First-principles data

Formula  Space group  Functional  Remark  Energy of formation [eV per atom]  experimental value
AlCo₂Nb  P4/mmm, no. 123  SevenNet-0 (machine-learned potential)  -  -0.4  -
W3MoSe7Te  P3m1  rev-vdW-DF2  -  -0.5  -
VCoSi  F-43m  GGA-PBEsol  -  -0.6  -
TaWCo6  P-6m2  GGA-PBE  -  -0.2  -
Ag₂MgSiTe₄  Ama2, no. 40  GGA-PBE  doubtful: it includes the strain energy of another functional's geometry  -0.2  -
SiSb  Fm-3m  PET-OMat-S (machine-learned potential)  -  0.3  -
Ag2InSb  Pmma  r2SCAN+rVV10  doubtful: it includes the strain energy of another functional's geometry  0.1  -
O₄SZn  F4̄3m, no. 216  GGA-PBE  -  -1.4  O4SZn (phase not stated): formation enthalpy = -982.8 kJ/mol (298 K, anhydrous)
AlInO₃  R3̄c, no. 167  r²SCAN  -  -2.5  -
Mo7Rh3  P3m1  PET-OMat-S (machine-learned potential)  -  0.1  -
TaNbW2As8  Cm  r²SCAN  -  -0.3  -
GaIr₃  P6₃/mmc, no. 194  LAK  doubtful: it includes the strain energy of another functional's geometry  -0.1  -